DFT (PBE) run on VTa (space group Cmmm), (100) surface plane, slab thickness = 8.0 Å finished: near-Fermi-level density of states (DOS, window half-width ≈ 0.2 eV) = 1.140 states/eV per atom
DFT (PBE) run on AlSb (space group P3m1), neutral Al vacancy, under +1% of biaxial strain in the (0001) plane, 36-atom cell, Al-rich finished: formation energy E_f = 2.54 eV